Simulation summary

ordered Sn0.5Ge0.5S2 (#82) (biaxial ε∥ = +3%, (100) plane) was studied in PET-OMAD-S (machine-learned potential), where its energy relative to the unstrained structure equals 5.657 meV/atom and its average in-plane stress (tensile positive) equals 1.127 GPa.
ordered Mg0.25Zn0.75S0.75Se0.25 (#38) (biaxial ε∥ = -2%, (001) plane) was studied in DFT-r2SCAN, where its energy relative to the unstrained structure equals 4.376 meV/atom and its average in-plane stress (tensile positive) equals -1.693 GPa.
Within r2SCAN+D3(BJ)-ATM, Cu2ZnGeTe4 (I-4) (+2% uniaxial strain along [100], other dimensions held) is found to have an energy relative to the unstrained structure of 2.617 meV/atom and a uniaxial stress (+ tensile, − compressive) of 1.546 GPa.
cubic perovskite BaMoO3 (Pm-3m) (-3% uniaxial strain along [111], other dimensions held) was studied in PET-OMAD-S (machine-learned potential), where its energy relative to the unstrained structure equals 11.15 meV/atom and its uniaxial stress (+ tensile, − compressive) equals -9.414 GPa.
Within MS-B86bl, CsCuC2 (P42/mmc) (-0.75% uniaxial strain along [110]) is found to have an energy relative to the unstrained structure of 0.039 meV/atom and a uniaxial stress (+ tensile, − compressive) of -0.037 GPa.
Within EAM (force field), MoSi2-type Au2Al (I4/mmm) (+0.8% uniaxial strain along [110]) is found to have an energy relative to the unstrained structure of 0.301 meV/atom and a uniaxial stress (+ tensile, − compressive) of 0.707 GPa.
Within WC, zinc-blende SiC (+4.5% biaxial strain in (111), no Poisson relaxation) is found to have an energy relative to the unstrained structure of 70.18 meV/atom and an average in-plane stress (tensile positive) of 21.90 GPa.
Within MS1, LaYTl2S4 (P2/m) (+2.4% biaxial strain in the (001) plane, other dimensions held) is found to have an energy relative to the unstrained structure of 10.04 meV/atom and an average in-plane stress (tensile positive) of 2.432 GPa.